At the DFT (PBEsol) level, the (100) face of SrZn2GeSi (I4mm, no. 107) (t_film = 8.7 Å) shows a work function of 3.48 eV.
According to GAM, a Ge dopant on a P site in Zn2PN3 (Cmc2_1, no. 36) (1 out of 6) (remark: doubtful: it includes the strain energy of another functional's geometry) has a substitution energy of 3.08 eV.
According to optB88-vdW, a neutral Ag vacancy in BaAg2ZnF8 (P-1, no. 2) (36-site supercell, all Δμ = 0 relative to the elemental phases) (remark: doubtful: it includes the strain energy of another functional's geometry) has a formation energy of 2.36 eV.
According to HSE12, MgTiAu4 (P4/mmm, no. 123) has a calculated band gap of 0.00 eV.
At the hybrid DFT (HSE06) level, a neutral F vacancy in Mn2SnF6 (P-31m, no. 162) (27 atoms/cell) shows a calculated widest gap near the Fermi level of 1.785 eV, a calculated gap between filled and empty levels of 1.632 eV, a net spin moment of the cell of 29 μB and a largest spin moment on one atom of 4.438 μB.
According to DFT (PBEsol), the (110) face of Ge2SnTe4 (C2/m, no. 12) (t_film = 15.5 Å) has a density of states within about 0.2 eV of the Fermi level of 0.350 states/eV per atom.
According to SOGGA, the (100) face of La3NiCu3 (C2/m, no. 12) (t_film = 10.0 Å) has a work function of 3.04 eV.
At the DFT (PBEsol) level, a neutral Ag-on-Ge antisite in AgAlGeSe4 (I-4) (35-atom cell) (remark: doubtful) shows a net spin moment of the cell of 0.416 μB and a largest spin moment on one atom of 0.042 μB.
At the DFT (PBEsol) level, the (110) face of Ti3FeIr2 (P4/mmm, no. 123) (t_film = 6.2 Å) shows a work function of 4.44 eV.
At the PET-OMat-S (machine-learned potential) level, the (001) face of Zr2CuSi4 (Cmcm, no. 63) (t_film = 9.2 Å) shows a surface energy of 1.68 J/m².
At the rev-vdW-DF2 level, the (001) face of RhAl8 (I4/mmm, no. 139) (t_film = 7.9 Å) (remark: doubtful) shows a density of states within about 0.2 eV of the Fermi level of 0.360 states/eV per atom.
At the DFT (LDA) level, Sr substituting for K (3-fold site) in K7NbAs4 (Pmn21) (1 in 14) (remark: doubtful: the moment doesn't fit the electron count, so bands are partly filled on this k-mesh) shows a net spin moment of the cell of 0.834 μB and a largest spin moment on one atom of 0.207 μB.
According to hybrid DFT (HSE06), a Sb dopant on a Mo site in WC-type MoN (25% Sb doping) has a density of states within about 0.4 eV of the Fermi level of 0.304 states/eV per atom.
According to r2SCAN+rVV10+SOC, the (010) face of RbInP (C2/m, no. 12) (t_film = 6.2 Å) has a surface energy of 0.63 J/m².
At the DFT (r2SCAN) level, the (10-10) face of KPbBi (P6_3mc, no. 186) (t_film = 4.0 Å) shows an ionization potential of 4.15 eV.
According to DFT (PBEsol), the (101) surface of Hg2SiS4 (I-42m) (5.0 Å film) has an electron affinity of 4.13 eV.